First-principles data

Task: estimate the r2SCAN+rVV10 result for Ta4 cluster on freestanding monolayer MoS₂ with one in 16 top S atoms missing (lowest flat-lying form) (remark: the flat form isn't level).
Answer: smallest Ta-Ta separation within the cluster 2.56 Å, closest contact with a surface S atom 2.33 Å, Bader net charge on the supported cluster (positive = electron-deficient) 2.55 e, cluster-projected net spin moment, Hirshfeld scheme 1.2 Bohr magnetons and cluster–support adhesion energy, E_adh (gas-phase cluster fixed in the adsorbed geometry as reference, positive for binding) 10.20 eV